Simulation summary

compound, symmetry, system, theory, remark, result
GeS2, I-42d, "point defect Si_{S}, 1/20 substitution", LDA, doubtful: it includes the strain energy of another functional's geometry, substitution energy 1.96 eV
W-Ru compound WRu5, P-62m, "(10-10) surface, 16.3 Å slab", HSE06, -, work function Φ 4.38 eV